Calculated properties

Ni2AgAl3 in P4/mmm, (110) surface, 6.1 Å film / DFT-HSE06 (remark: doubtful: it includes the strain energy of another functional's geometry) / E_surf: 1.4 J/m^2
AlY8 in I4/mmm, (110) facet, 14.8 Å thick film / PET-OMat-S (machine-learned potential) / E_surf: 0.8 J/m^2